DFT results

Q: What does DFT-r2SCAN give for the Al6Ga3Co2Sr (10-10) surface (space group P6/mmm) (non-spin-polarized)?
A: The work function is 3.53 eV.

Task: estimate the r2SCANh result for Bi2NbRb7Sb2 (space group P2_1).
Answer: calculated least direct gap 1.50 eV, density 4.23 g/cm³ and energy above competing phases 23 meV/atom

Task: estimate the r2SCAN's bands with HSE06's correction to the gap (with spin-orbit coupling) result for Cu4Ge3O8 (space group R-3m) (temperature: 600, doping: 21).
Answer: calculated band gap with spin-orbit coupling, negative for an overlap 2.03 eV

Task: estimate the r2SCAN+rVV10 result for Co2ZnSe4 (space group Fd-3m).
Answer: shear modulus 50 GPa and Young's modulus 128 GPa

Q: What does DFT-r2SCAN give for Ta3TiCu3O11 (space group C222_1)?
A: The shear modulus is 87 GPa and the Young's modulus is 229 GPa.

Task: estimate the DFT-r2SCAN result for the (01-11) surface of Mg3Sb2 (space group P-3m1).
Answer: surface energy 0.41 J/m2

Q: What does r2SCAN+rVV10 give for Bi2DyCsSe5 (space group Pnma) (remark: 4f moments left out)?
A: The net moment is 0.00 μB/atom.

Q: What does DFT-r2SCAN give for BiLa3O4 (space group P4/mmm)?
A: The shear modulus is 22 GPa and the Young's modulus is 57 GPa.

Q: What does DFT-r2SCAN give for GaAuTi (space group R3m)?
A: The energy of formation is -0.44 eV/atom.

Task: estimate the DFT-r2SCAN result for Mg4CuAg2Li5Ge4Te16 (space group P-4).
Answer: net moment 0.00 μB/atom

Task: estimate the DFT-r2SCAN result for Ga6AgY (space group P4/mmm).
Answer: density 6.68 g/cm³, energy above competing phases 56 meV/atom, cohesive energy 3.25 eV/atom and states at Fermi level 0.17 per eV per atom

Q: What does DFT-r2SCAN give for TiZnAg2Te4 (space group I-42m)?
A: The shear modulus is 11 GPa and the Young's modulus is 29 GPa.

Task: estimate the Boltzmann equation in PET-OMat, on a structure that the potential relaxed and DFT didn't result for orthorhombic perovskite RuSrO3 (temperature: 300) (remark: without scattering by electrons or spins).
Answer: lattice thermal conductivity along b at 300 K by the Boltzmann equation in a learned potential 3.44 W/(m K) and lattice thermal conductivity along c at 300 K by the Boltzmann equation in a learned potential 3.86 W/(m K)
Experiment gives RuSrO3 (Pnma) a thermal conductivity of 5.97 W/(m K) (perovskite).

Task: estimate the DFT-r2SCAN result for MoON (space group I4_1md).
Answer: root-mean-square Fermi velocity 5.09 10⁵ m/s, plasma frequency along a 5.08 eV, plasma frequency along b 5.08 eV and plasma frequency along c 2.42 eV

Task: estimate the DFT-r2SCAN result for GaInZnAs2S (space group Cm).
Answer: net moment 0.00 μB/atom

Q: What does r2SCAN+U, with HSE06's ε∞ give for FeB2O4 (space group I-42d)?
A: The highest vibration at Γ, with the longitudinal shift is 1203 cm⁻¹ and the width of negative permittivity between 770 and 1250 cm⁻¹ is 139 cm⁻¹.

Task: estimate the DFT-r2SCAN result for half-Heusler SnNiTi.
Answer: density 7.27 g/cm³, energy above competing phases -144 meV/atom and cohesive energy 4.78 eV/atom
In experiments on it, the density is 7.14 g/cm³ (AgAsMg type, powder, X-ray density).

Q: What does DFT-r2SCAN give for Sr4O3 (space group R-3m) (spin-orbit: if heavy)?
A: The resistivity at 300 K of a square wire 8 nm wide in r2SCAN, with any correction for spin-orbit coupling is 70.8 μΩ cm.

Task: estimate the DFT-r2SCAN result for Pd4Sr5S (space group Immm).
Answer: net moment 0.00 μB/atom

Task: estimate the DFT-r2SCAN result for MnRuSn (space group Cmcm).
Answer: volume 16.6 Å³/atom

Task: estimate the DFT-r2SCAN result for AlGa4InRu2 (space group Pnnm) (temperature: 300).
Answer: lattice thermal conductivity along c at 300 K by the Boltzmann equation in r2SCAN 2.36 W/(m K)

Task: estimate the DFT (LDA) result for ScTe (space group P4/nmm).
Answer: repulsion by spin fluctuations μₛ 0.18

Task: estimate the r2SCAN+rVV10 result for Ge4S5 (space group C2/m).
Answer: spin polarisation of the current, negative for the minority spin 0.00 %, root-mean-square Fermi velocity 4.89 10⁵ m/s, lowest plasma frequency of any direction 2.55 eV, resistivity times mean free path 25.2 10⁻¹⁶ Ω m², resistivity times mean free path, along the best axis 21.3 10⁻¹⁶ Ω m² and resistivity times mean free path, along the worst axis 37.3 10⁻¹⁶ Ω m²

Q: What does DFT-r2SCAN give for GaAuMg (space group Pnma)?
A: The ratio of the second-greatest to the greatest of the three principal plasma energies is 0.95, the share of sunlight that a flat surface absorbs is 29 %, the transmittance of daylight through a film 10 nm thick is 24 %, the plasmonic quality −ε1/ε2 at 300 nm is 1.28, the reflectance at 300 nm is 68 % and the contrast of the reflectance between polarisations at 300 nm is 9 points.